Calculated properties

With r2SCAN+D3(BJ), we obtain for Re₄Se₃Te₅ [Pm] a mean distance from the Re site to its 8 nearest neighbours of 2.709 Å.
Calculations on Re2SeTe3 [P21/m] with r2SCAN+D3(BJ) yield a mean distance from the Re site to its 8 nearest neighbours of 2.718 Å.